First-principles data

* monoclinic Mo2SeTe3 [Pm], (001)-plane biaxial strain: +2%, cell clamped out of plane: r2SCAN+D3(BJ) density of electronic states g(E) within roughly 0.4 eV on either side of the Fermi level 0.333 states/eV per atom, strain energy E_s 10.02 meV per atom, average of the two in-plane principal stresses (tension taken as positive) 3.313 GPa
* cubic Zr4CN3 [Pm-3m]: DFT-PBEsol a-axis lattice constant 4.581 Å, D_calc 7.237 g cm⁻³, mean nearest-neighbor separation 2.290 Å
* orthorhombic Ga4P3N [Amm2]: DFT-HSE06 (remark: doubtful: the step to a band edge, which was taken from another method's bands, may not hold here) calculated band gap E_g 0.00 eV
* InGa3P4 [R3m]: DFT (LDA) directional harmonic mean hole mass ⟨1/m_h*⟩⁻¹ 0.162 mₑ
* hexagonal Ga2SeS [P-6m2], P-6m2 ordering, 0% unlike pairs: DFT (LDA) (remark: doubtful: it includes the strain energy of another functional's geometry) energy difference ΔE with respect to the P-6m2 arrangement having 33% dissimilar-atom pairs 0.138 meV per atom
* orthorhombic scandium iron tantalum oxide (ScFeTa2O8) [Imm2], lattice parameters set to ScAlTa2O8 values: DFT-PBE net spin moment 0.42 μB per atom
* cubic Sb2Sn2O7 [Fd-3m]: HSE06@PBE calculated minimum vertical band gap 3.379 eV
* tetragonal hafnium dioxide: LAK (remark: doubtful: it includes the strain energy of another functional's geometry) ΔH_f -3.89 eV per atom [lab value: HfO2 (phase not stated): formation enthalpy -271.5 kcal/mol (298 K)]
* rock-salt YbSe [Fm-3m]: PW91 density of electronic states g(E) within roughly 0.2 eV on either side of the Fermi level 0.681 states/eV per atom, average electron speed at the Fermi level 1.195 10⁵ m/s
* cubic potassium cobalt nickel fluoride (K4CoNi3F12) [Im-3m]: PBE+U largest single-site spin moment (m_max) 2.780 μ_B
* SnSSe, 2D slab, uniaxially strained in-plane by +0.75%, normal to a shortest lattice vector: DFT (LDA) CBM depth below vacuum 5.68 eV
* Mg2Hg2SeTe3 [Pmm2]: DFT-PBE ΔH_f -0.55 eV per atom